{"formula": "gaseous SnMeCl3", "case": "name: trichloro(methyl)tin", "xc": "G0W0@ωB97X-D3(BJ)//ωB97X-D3(BJ)", "remark": "not checked against measurements", "binding energy of occupied level 8 (counted from the highest, with levels of like energy grouped) [eV]": 23.5, "binding energy of occupied level 9 (counted from the highest, with levels of like energy grouped) [eV]": 24.8, "binding energy of occupied level 10 (counted from the highest, with levels of like energy grouped) [eV]": 25.7}
{"formula": "gaseous InCl3(AsH3)", "case": "name: (arsine)trichloroindium", "xc": "G0W0@ωB97X-D3(BJ)//ωB97X-D3(BJ)", "remark": "not checked against measurements", "binding energy of occupied level 8 (counted from the highest, with levels of like energy grouped) [eV]": 23.7, "binding energy of occupied level 9 (counted from the highest, with levels of like energy grouped) [eV]": 24.4, "binding energy of occupied level 10 (counted from the highest, with levels of like energy grouped) [eV]": 25.6, "binding energy of occupied level 11 (counted from the highest, with levels of like energy grouped) [eV]": 25.9}
{"formula": "gaseous ZnEt(OEt)", "case": "name: ethoxo(ethyl)zinc", "xc": "G0W0@ωB97X-D3(BJ)//ωB97X-D3(BJ)", "remark": "not checked against measurements", "binding energy of occupied level 8 (counted from the highest, with levels of like energy grouped) [eV]": 14.5, "binding energy of occupied level 9 (counted from the highest, with levels of like energy grouped) [eV]": 15.1, "binding energy of occupied level 10 (counted from the highest, with levels of like energy grouped) [eV]": 15.1, "binding energy of occupied level 11 (counted from the highest, with levels of like energy grouped) [eV]": 15.8, "binding energy of occupied level 12 (counted from the highest, with levels of like energy grouped) [eV]": 16.9, "binding energy of occupied level 13 (counted from the highest, with levels of like energy grouped) [eV]": 17.0}
{"formula": "gaseous GaOBr", "case": "name: bromooxogallium", "xc": "G0W0@ωB97X-D3(BJ)//ωB97X-D3(BJ)", "remark": "not checked against measurements", "binding energy of occupied level 8 (counted from the highest, with levels of like energy grouped) [eV]": 29.2}